AM05 predicts that the (100) face of Y2AlSnGe2 (C2/m, monoclinic) (5.2 Å film) has an electron work function of 2.70 eV. When undoped Zn2TiO4 (cubic inverse spinel, Fd-3m) is measured, the optical gap is 3.56 eV (direct Tauc plot, phase assigned within multiphase powder, diffuse reflectance Tauc plot). B3LYP predicts that a neutral Zn-on-Ti antisite in Zn2TiO4 (P4122) (28-atom cell) (remark: doubtful: the moment doesn't fit the electron count, so bands are partly filled on this k-mesh) has a calculated maximum gap around the Fermi energy of 3.354 eV, a calculated occupied-unoccupied gap of 0.000 eV, a net spin magnetisation per cell of 1 Bohr magnetons and a maximum atom-resolved spin moment of 0.133 Bohr magnetons.